Computed values

Q: What does optB88-vdW//rev-vdW-DF2 give for CH2NH2(ads) → CH2NH(ads) + H(ads) on Al-terminated θ-phase CuAl2(001) (remark: not checked against measurements)?
A: The reaction energy with each species adsorbed separately is -0.61 eV.

Q: What does r2SCAN+rVV10//rev-vdW-DF2 give for the reaction AlH(acac)* → AlH* + acac* on Ni(111) (acac: acetylacetonate) (remark: this method puts whole depositions too far uphill)?
A: The reaction energy with each species adsorbed separately is 1.13 eV.

Q: What does RPBE//r2SCAN+rVV10 give for the reaction Cl* + H* → HCl(g) (recombinative desorption) at neighbouring atoms of two dimers in one row (Ge-Cl and Si-H) on clean Ge(001)-(2×1) apart from the reaction site (2.56 nm² cell) (remark: not checked against measurements)?
A: The energy of reaction to the separated products is 1.51 eV.

Task: estimate the optB88-vdW//r2SCAN+rVV10 result for the reaction [C2H3O2]* + MoCl5 → Cl* + [C2H3O2]MoCl4 at a full inhibitor layer of acetic acid (bound by AcOH + NH2* → C2H3O2* + NH3; 4.3 per nm²), less one molecule per cell, on amorphous Si3N4 with 4.3×10¹⁴ cm⁻² NH2 and 4.3×10¹⁴ cm⁻² NH (1.16 nm² cell) (remark: not checked against measurements; its edge-sharing tetrahedra may be unusually reactive; its electronic state is in doubt; one patch of a glass that a learned potential made; the slab has a lower form).
Answer: ΔE_rxn (separated reactants → adsorbed products) -0.45 eV

Task: estimate the r2SCAN+rVV10 result for the reaction AsH3(g) → AsH2* + H* (dissociative adsorption; AsH2 goes to the Ge atom and H to the Sn atom) at neighbouring atoms of two dimers in one row (bare Ge and bare Sn) on clean Ge(001)-2×1 (2.56 nm² cell) (remark: not checked against measurements).
Answer: energy change on going from the separated reactants to the product -1.13 eV

Q: What does HSE06-D3(BJ)//r2SCAN+rVV10 give for the reaction AsH3(g) → AsH2* + H* (dissociative adsorption) at the two atoms of one dimer (bare Si and bare Si) on clean Si(001)-(2×1) with one subsurface Ga atom just below the reaction site (2.36 nm² cell) (remark: not checked against measurements)?
A: The energy change on going from the separated reactants to the product is -2.52 eV.

Task: estimate the optB88-vdW//rev-vdW-DF2 result for the reaction RhO(hfac)* → Rh(hfac)* + O* on Rh(111) (hfac: hexafluoroacetylacetonate) (remark: this method puts whole depositions too far uphill).
Answer: reaction energy with each species adsorbed separately 0.19 eV

Task: estimate the HSE06-D3(BJ)//r2SCAN+rVV10 result for the reaction HfCp(OMe)3 → Hf(C5H5)(OMe)2* + OMe* (HfCp(OMe)3 = (cyclopentadienyl)trimethoxohafnium) on a-TiO2 with a surface OH coverage of 4.1 per nm² (1.46 nm² cell) (remark: not checked against measurements; one patch of a glass that a learned potential made).
Answer: ΔE_rxn (separated reactants → adsorbed products) -1.72 eV

Task: estimate the r2SCAN+rVV10 result for the reaction O-Hf(NEtMe)3* + OH → O-Hf(NEtMe)2(OH)* + NEtMe (ligand's substitution by a radical; following O-H* + Hf(NEtMe)4 → O-Hf(NEtMe)3* + HNEtMe; the grafted Hf is bonded to two O of the surface) on hydroxylated HfO2 (monoclinic) (-111), 2.3 terminal + 2.3 bridging OH/nm^2 (1.31 nm² cell) (remark: not checked against measurements).
Answer: reaction energy from separated reactants to separated products -1.96 eV and best-site reaction energy including product desorption, from separated reactants to separated products (best of the sites found) -2.06 eV

Q: What does optB88-vdW//r2SCAN+rVV10 give for the reaction MoCl5 → MoCl4* + Cl* at a full inhibitor layer of pyridine (bound by pyridine → C5H4N* + ½ H2; 4.6 per nm²) on clean Mo(110) (1.54 nm² cell) (remark: not checked against measurements; other bonds change too)?
A: The ΔE_rxn (separated reactants → adsorbed products) is -1.66 eV.

Q: What does r2SCAN+rVV10//rev-vdW-DF2 give for the reaction AlH2(MeCp)* → AlH2* + (MeCp)* on Al/Sc-terminated Al3Sc(111) (remark: this method puts whole depositions too far uphill)?
A: The reaction energy with each species adsorbed separately is -0.77 eV.

Task: estimate the rev-vdW-DF2 result for the reaction (CH3)2NNH2* → CH3N(CH3)NH* + H* on N-terminated ε-TaN(10-11) (remark: not checked against measurements).
Answer: reaction energy with each species adsorbed separately -1.43 eV

Task: estimate the optB88-vdW//rev-vdW-DF2 result for the surface reaction CHCHCHCHCHO_ads → CHCHCCHCHO_ads + H_ads on single-crystal Ru(0001) (remark: not checked against measurements).
Answer: reaction energy with each species adsorbed separately -0.23 eV

Q: What does r2SCAN+rVV10//rev-vdW-DF2 give for the reaction Al(CH3CH(CH3)O)Cl* → Al(CH3CH(CH3)O)* + Cl* on Al-terminated γ-TiAl(110) (remark: this method puts whole depositions too far uphill; the slab's lower magnetic state isn't used)?
A: The reaction energy with each species adsorbed separately is 0.91 eV.

Task: estimate the r2SCAN+rVV10//rev-vdW-DF2 result for the dissociation of adsorbed NH2N into adsorbed NHN and H on the N/Ti-terminated TiN(100) surface (remark: not checked against measurements).
Answer: reaction energy with each species adsorbed separately 0.22 eV

Task: estimate the rev-vdW-DF2 result for the decomposition of surface-bound Nb(CH3O)4 to surface-bound Nb(CH3O)3 and CH3O on silicon-terminated NbSi2(10-12) (remark: this method puts whole depositions too far uphill).
Answer: reaction energy with each species adsorbed separately -0.45 eV

Task: estimate the optB88-vdW//r2SCAN+rVV10 result for the reaction Mo(PhEt)2 → C16H19Mo* + H* (by C-H scission; Mo(PhEt)2 = bis(ethylbenzene)molybdenum) at a full inhibitor layer of trimethoxy(propyl)silane (bound by Si(nPr)(OMe)3 → SiC5H13O2* + CH2O* + ½ H2; 2.0 per nm²), less one molecule per cell, on clean W(110) (1.48 nm² cell) (remark: not checked against measurements; the reference layer relaxed to a lower form).
Answer: ΔE_rxn (separated reactants → adsorbed products) -1.67 eV

Task: estimate the RPBE//rev-vdW-DF2 result for the reaction Ni(Cp)* → Ni* + (Cp)* on Ni/Si-terminated NiSi(111) (remark: this method puts whole depositions too far uphill).
Answer: reaction energy with each species adsorbed separately -0.02 eV

Task: estimate the r2SCAN+rVV10 result for the reaction [C6H6N]* + Ru(tmm)(CO)3 → [C6H6N]Ru(tmm)(CO)2* + CO (Ru(tmm)(CO)3 = tricarbonyl(trimethylenemethane)ruthenium) at a full inhibitor layer of aniline (bound by aniline → C6H6N* + H*; 1.4 per nm²) on dried amorphous SiO2, with strained, exposed Si and 1.4 free OH per nm² (1.45 nm² cell) (remark: not checked against measurements; one patch of a glass that a learned potential made; the slab has a lower form).
Answer: ΔE_rxn (separated reactants → adsorbed products) 0.80 eV and reaction energy from the separated reactants to the separated products 1.03 eV

Q: What does r2SCAN+rVV10//rev-vdW-DF2 give for CH3O(ads) → HCHO(ads) + H(ads) on Si-terminated IrSi(011) (axes b < a < c) (remark: not checked against measurements)?
A: The reaction energy with each species adsorbed separately is 0.19 eV.

Q: What does rev-vdW-DF2 give for the elementary step H2_ads → 2 H_ads at the Al-terminated RuAl(100) surface (remark: not checked against measurements)?
A: The reaction energy with each species adsorbed separately is -0.34 eV.

Task: estimate the r2SCAN+rVV10//rev-vdW-DF2 result for NH3* + I* → NH2* + HI* on Si-terminated TaSi2(10-12) (remark: not checked against measurements; the surface itself rearranges).
Answer: reaction energy with each species adsorbed separately 1.01 eV

Task: estimate the r2SCAN+rVV10//rev-vdW-DF2 result for the surface reaction COOH_ads → CO2_ads + H_ads on single-crystal Ir(111) (remark: not checked against measurements).
Answer: reaction energy with each species adsorbed separately 0.40 eV

Q: What does rev-vdW-DF2 give for the elementary step *SiCl2I2 → *SiCl2I + *I on the Si/Ti-terminated (131) facet of TiSi2 (C54 structure, a < b < c) (remark: not checked against measurements; an adsorbate has partly split)?
A: The reaction energy with each species adsorbed separately is -1.28 eV.

Task: estimate the r2SCAN+rVV10//rev-vdW-DF2 result for the surface reaction CH3(ads) + O(ads) → CH2(ads) + OH(ads) on Cu(111) (remark: not checked against measurements).
Answer: reaction energy with each species adsorbed separately 0.21 eV

Q: What does optB88-vdW//rev-vdW-DF2 give for the decomposition of surface-bound C2H5 to surface-bound CH3 and CH2 on aluminum-terminated Al3Ti(110) (remark: not checked against measurements)?
A: The reaction energy with each species adsorbed separately is 0.11 eV.

Q: What does RPBE//rev-vdW-DF2 give for the ALD surface step Hf(N(CH3)2)(NH3)* → Hf(NH3)* + N(CH3)2* on the Hf/N-terminated HfN(100) slab (remark: this method puts whole depositions too far uphill; the program warned about an electronic state)?
A: The reaction energy with each species adsorbed separately is 0.62 eV.

Task: estimate the PBE0-D3(BJ) on r2SCAN+rVV10 geometries result for the reaction As-As + H2O → As-OH + H-As of one molecule with one As-As bond in As2Se3 with an amorphous structure (at one 2.57 Å bond picked for a low transition state and for a low product, with the attacked As bonded to 2 Se and 1 As, and the leaving As to 2 Se and 1 As at angles of 97° and 98° to the bond) (remark: the same calculation in r2SCAN+rVV10 missed its lab check on reaction energies; a learned potential made the glass).
Answer: energy of reaction from the separated gas molecule and glass, negative when energetically favored 0.36 eV

Task: estimate the RPBE//rev-vdW-DF2 result for N2* dissociation into 2 N* on the Co/Si-terminated CoSi2(110) surface (remark: not checked against measurements).
Answer: reaction energy with each species adsorbed separately 0.55 eV

Task: estimate the optB88-vdW//rev-vdW-DF2 result for the reaction chd* → cyclo[CH2CHCHCHCHCH]* + H* on Si-terminated Mo3Si(110) (chd: 1,3-cyclohexadiene) (remark: not checked against measurements).
Answer: reaction energy with each species adsorbed separately 0.27 eV

Q: What does RPBE//r2SCAN+rVV10 give for the etch step (*Si)2SiCl2 + F2(g) → (*Si)SiCl2F + *SiF (F2 breaking the Si-Si back bond; once the site has reacted with 1 Cl2) on Si(111) covered by 1 ML Cl (one per top Si atom) (1.15 nm² cell) (remark: not checked against measurements; an adsorbed atom starts beneath the surface; includes the strain of a crowded layer; other bonds change too)?
A: The energy change from the separated reactants to the product is -6.69 eV.

Task: estimate the rev-vdW-DF2 result for the reaction SiI* → I* + Si* on Mo/Si-terminated tetragonal MoSi2(110) (remark: not checked against measurements).
Answer: reaction energy with each species adsorbed separately -0.36 eV